When a Si dangling bond (backed by three C) near the interface of SiO2 on the polar faces of 4H-SiC (0.8 Å into the 4H-SiC from interface 1, the Si face, (0001), of 4H-SiC against SiO2, total charge 0, reaction: Si• + NH3 → Si-NH2 + H) is calculated with RPBE (remark: one path at one site in one model; an end point may not be fully relaxed; more than one step, with one saddle converged; not checked against measurements), the energy at the top of the minimum-energy path relative to the unreacted neutral dangling bond and isolated NH₃ is 3.12 eV.
When adsorbed SiH₃I on the silicon-terminated (210) surface of HfSi (indexed with b < c < a) is calculated with RPBE//rev-vdW-DF2 (remark: the same calculation in rev-vdW-DF2 missed its lab check; some starts fell apart, so it may be short-lived), the surface binding energy of the adsorbate, E_b (negative if bound) is -0.97 eV and the formation energy relative to SiH₄(g), HI(g) and H₂(g) is -1.58 eV.
We ran r2SCAN with HSE06 band edges on Br_O in Zn₂SnO₄ (dizinc stannate) (P4₁22, #91) (Wyckoff site 8d, coordinated by 3 Zn and 1 Sn, average bond length 2.04 Å, under the growth conditions most favorable for the defect, Δμ_Br = -1.33 eV, Δμ_O = -2.81 eV) (remark: not converged with the cell's size; not checked against measurements) and found that its formation energy (charge +1, Fermi level at VBM) is -0.92 eV and its defect formation energy with E_F halfway between the VBM and CBM is 0.72 eV.
When a surface Al atom (bonded to 6 O; 5.5 Å below the adsorbate-free surface's top heavy atom) beside reacted XeF2 (split into Xe (with no bond to the surface) and 2 × F (on Al)) on Al₂O₃ (amorphous, 7.2 surface F per nm²) (surface concentration Γ = 0.90 nm⁻²) is calculated with r2SCAN+rVV10 (remark: one small patch, and a learned potential made the glass; the surface is metastable, as it has a lower form; other products may be lower), the smallest bond length d(Al–O) is 1.83 Å and the largest bond length d(Al–O) is 1.98 Å.
When fcc Ir(111) / ≈5 Å melt-quenched a-TiN / fcc Ir(111) (most stable of 3 small sampled cells, bottom-to-top order, close-packed rows aligned, the two electrodes aligned) is calculated with LAK + Landauer transport (remark: the same calculation in r2SCAN missed its lab check on sharp joins of pure metals; a learned potential made the glass; the film has reacted with the leads), the resistance-area product is 3.75 fΩ m², the R̄ is 87.5 % and the area-normalized Landauer conductance is 0.2334 ×10¹⁵ S/m².
When C on Si's site next to Ge on Si's site in alpha-quartz SiO2 (P3221) (charge -1, spin 1/2, about C1 symmetry, nucleus: O with 1 Si at 1.60 Å and 1 Ge at 1.90 Å, 1.9 Å from the atom with the most spin) is calculated with HSE06 (remark: this charge is never the stable one), the ¹⁷O principal hyperfine coupling constant (smallest in magnitude) is -84.5 MHz, the oxygen-17 hyperfine interaction tensor eigenvalue with the middle absolute value is -85.1 MHz, the ¹⁷O HFC principal value A_ii (greatest in magnitude) is -176 MHz and the core correction A_1c to the ¹⁷O Fermi-contact hyperfine coupling is 23.8 MHz.
We ran ωB97X-D3(BJ) on gaseous InBr3⁺ (doublet, cation of: indium tribromide) and found that its shortest center-to-ligand In-Br distance is 2.346 Å, its longest In–Br distance from the central atom to a ligand is 2.484 Å, its smallest angle between two In–Br bonds at the same In atom is 73 degrees and its maximum Br-In-Br angle is 144 degrees.
When the etch step Cl(g) → Cl (on its neighbour Si), with the surface's Ge-Si parted (the first reaction of Cl• near the Ge-Si dimer bond of (*Si)2(*SiCl)GeCl) on Si₀.₅Ge₀.₅(100) (2×1) reconstruction with one Cl on each atom of the dimers (initial bond lengths at one Si site: Si–Cl 2.04 Å, Si–Ge 2.38, 2.39, 2.46 Å, cell area 1.22 nm²) is calculated with r2SCAN+rVV10 (remark: a structure isn't fully relaxed; its electronic state is in doubt; one random arrangement of the alloy; without the halogen atom's spin-orbit coupling), the ZPE correction to the reaction energy (separated reactants → product) is 0.02 eV.
We ran optB88-vdW//rev-vdW-DF2 on OH on Si-terminated CoSi₂(111) (remark: the same calculation in rev-vdW-DF2 missed its lab check) and found that its formation energy relative to H₂O(g) and H₂(g) is -0.76 eV.
When cyclic C(CHCH₃)CHCHCHCH adsorbed on the Mo(110) surface is calculated with detailed balance with unit sticking on optB88-vdW//rev-vdW-DF2 (remark: the same calculation in rev-vdW-DF2 missed its lab check on binding energies), the base-10 logarithm of the desorption rate constant in s⁻¹ at 200 °C is -18.8, the base-10 logarithm of the desorption rate constant in s⁻¹ at 300 °C is -12.2 and the base-10 logarithm of the desorption rate constant in s⁻¹ at 400 °C is -7.6.
When an O atom (neighbours Zn at 1.89 Å (which has 4 O), Zn at 1.96 Å (5 O), In at 1.98 Å (5 O); 2.5 Å from the defect) at an O vacancy holding one H (charge -1; as H on metal; the missing O was bonded to 4 In; nearest metals Ga at 1.7 Å, In at 1.7 Å, In at 1.8 Å, In at 3.2 Å and Zn at 3.6 Å) in amorphous mixed oxide of indium, gallium and zinc in the atomic proportions 4:1:1 is calculated with HSE06 on r2SCAN geometries (remark: such values missed their lab check; a learned potential made the glass; it may ionize in a larger cell; metals trap two of the electrons, and in HSE06 such forms are almost never as stable as charge +1), the ¹⁷O NMR quadrupolar coupling parameter C_Q is -5.00 MHz and the EFG asymmetry parameter η is 0.86.
We ran r2SCAN-D4//PBE0-D3(BJ) on the gas-phase reaction Al(C2H5)2(MeCp) → AlH(C2H5)(MeCp) + C2H4 (remark: the same calculation in ωB97M-V missed its lab check on main-group barriers) and found that its ΔH‡_298 (single step) is 141.0 kJ mol⁻¹.
We ran RPBE//rev-vdW-DF2 on the surface reaction O₂(ads) → 2 O(ads) on Ir(111) with 1.2 preadsorbed EtCp ligands per nm² (cell cross-section 1.61 nm^2) (remark: the clean surface's cell may differ in width) and found that its change in apparent activation energy relative to the clean surface, both measured from the gas phase is 0.03 eV.
We ran LAK on r2SCAN geometries on an In atom (bonded to 6 O; 3.64 Å from the defect) at an O vacancy (charge 0; the missing O was bonded to 2 In and 1 Ga; nearest metals Ga at 1.6 Å, In at 1.9 Å, In at 2.4 Å, Ga at 3.0 Å and Ga at 3.4 Å) in non-crystalline In-Ga oxide of metal composition In:Ga = 1:2 (remark: such values missed their lab check, which had only other elements; a learned potential made the glass) and found that its indium-115 quadrupolar coupling C_Q is 134 MHz.
When the protonolysis channel of the gas-phase TiBr₄ + (CH₃)₂NNH₂ reaction leading to Ti(CH₃N(CH₃)NH)Br₃ + HBr is calculated with transition-state theory with Eckart tunneling on PBE0-D3(BJ)//ωB97X-D3(BJ) (remark: the same calculation in ωB97M-V missed its lab check on rates), the base-10 logarithm of the limiting high-pressure rate constant k_∞ in cm³ molecule⁻¹ s⁻¹ at 100 °C is -15.0, the base-10 logarithm of the limiting high-pressure rate constant k_∞ in cm³ molecule⁻¹ s⁻¹ at 200 °C is -15.1, the base-10 logarithm of the limiting high-pressure rate constant k_∞ in cm³ molecule⁻¹ s⁻¹ at 300 °C is -15.1 and the base-10 logarithm of the limiting high-pressure rate constant k_∞ in cm³ molecule⁻¹ s⁻¹ at 400 °C is -15.0.
When Gd_In in InP (indium monophosphide) (charge state 0, 1×10²⁰ defects per cm³) is calculated with r2SCAN + T-matrix and Boltzmann transport (remark: this method missed its lab check), the suppression of the phonon thermal conductivity at 300 K is 62 % and the additional thermal resistivity at 300 K is 26 m K/kW.